Computed values

Crystal  System  Functional  Remark  Result
gas-phase silylation Ir(MeCp)(cod) + SiH4 → Ir(SiH3)(cod) + MeCpH  MeCpH: 1-methylcyclopentadiene, cod: 1,5-cyclooctadiene  r²SCAN-D4//ωB97X-D3(BJ)  not checked against measurements  transition-state enthalpy at 298 K (relative to the separated reactants, singlet path, step 1 of 2) 88.2 kJ/mol
gas-phase ligand exchange WOCl4 + Al(N(CH3)2)3 → WO(N(CH3)2)Cl3 + Al(N(CH3)2)2Cl  -  PBE0-D3(BJ)//ωB97X-D3(BJ)  not checked against measurements  transition-state enthalpy at 298 K (relative to the separated reactants, singlet path, step 2 of 2) -105.1 kJ/mol